Compound, System, Method, Remark, Zero-point energy [eV]
gaseous Zr(NMe2)2(OH)2⁻, "doublet, anion of: bis(dimethylamido)dihydroxozirconium", ωB97X-D3(BJ), the ion is at best metastable, 5.044